At the r²SCAN+U level, Ti3V10O16 in Pm-3n shows a bulk modulus B of 178 GPa.

According to r²SCAN+U, Mg2FeV4O2(PO4)4(OH)2 in P-1 has a modulus of rigidity of 69 GPa and a Young's modulus (Y) of 177 GPa.